Ca4Sr2SeTe5 (#12), uniaxial strain ε = -2% along [010] by PET-OMat-S (machine-learned potential) => volume 33.1 Å³ per atom